Simulation summary

compound; space group; system; functional; remark; calculated E_g [eV]; measured
ordered Si0.5Ge0.125Sn0.375; R3m; (0001) biaxial strain, ε = +2%; LDA; -; 0.00; -
Au3NbSe3Te; R3m; -; GGA-PBEsol; -; 0.57; -
SrPbCu2P2; P-3m1; -; MN12-SX; -; 0.00; -
Cu2InAlOSe3; P1; -; r2SCANh; -; 0.88; -
layered antiperovskite Li7O2Br3; -; -; DD-r2SCANH; -; 7.50; -
LiZn2ScO4; I-42m; cell parameters taken from LiZn2AlO4; DD-RSH-CAM; -; 6.45; -
Li4HF3; Pm-3m; [110]–[001] shear strain: +2.25%; DD-r2SCANH; -; 11.49; -
YAgAl; P-6m2; -; GGA-PBEsol; -; 0.00; -
Au2CuAl; P4/mmm; cell parameters taken from Pt2CuAl; rev-vdW-DF2; -; 0.00; -
Hf4CN; Cmmm; -; rev-vdW-DF2; -; 0.00; -
ordered Cs0.2Rb0.8F; C2/m; -; HSE06; -; 7.51; -
Bi3S3O2; I4/mmm; (001) biaxial strain, ε = +1.6%; LDA; -; 0.27; -
CdAlSbSe; R3m; -; DD-RSH-CAM; -; 1.41; -
Mo2Cu3Ni; P-6m2; -; GGA-PBEsol; -; 0.00; -
MnReGa2Si2; Imma; -; HISS; -; 2.05; -
elpasolite K2LiAlF6; -; -; revTPSS; -; 8.14; -
K2CoF2Br2; C2/m; +1% biaxial strain in the (001) plane; HSE06; doubtful: two programs disagree under PBEsol; 4.70; -
ZrGeO4; Cmmm; -2.25% biaxial strain in the (010) plane; LDA; -; 1.48; -
SrPbHf2S4O2; Imm2; -; LDA; -; 1.14; -
NiPSe3; C2/m; (001) biaxial strain, ε = +2.4%; PBEsol+DMFT; not the ground state; 1.65; unstrained NiPSe3 (C2/m): optical gap = 1.2 eV
InGaMgO4; Imma; -; TASK; -; 4.16; -
HgP2; Pna2_1; -; HISS; -; 2.27; -
Ta3ZrVN5; P3m1; -; LDA; -; 0.00; -
AlPS3Se; P1; +1.6% biaxial strain in the (001) plane, other dimensions held; WC; -; 1.92; -